Calculated properties

the gas-phase insertion Ti(CH3)2Cp2 + SiH2 → Ti(SiH2CH3)(CH3)Cp2 by ωB97X-D3(BJ) -> Ti···C distance for the cleaved bond in the product 3.79 angstrom, Ti–C Mayer bond order in the product (broken bond) 0.02, distance between the newly bonded Ti and Si atoms in the product 2.51 angstrom, MBO of the newly formed Ti–Si bond in the product 0.81, distance between the newly bonded Si and C atoms in the product 1.89 angstrom, MBO of the newly formed Si–C bond in the product 1.08